Calculated properties

DFT (PBEsol) gives Cd2GeSiO6 (No. 146) an ε(0) of 13.

r2SCAN meta-GGA gives hexagonal antiperovskite Ba3NBi (remark: doubtful) an ε(0) of 34.

DFT (PBEsol) predicts that BaSrTe2 (barium strontium telluride) (No. 123) has an ε(0) of 13.

DFT (PBEsol) gives rock-salt sodium hydride an ε(0) of 10.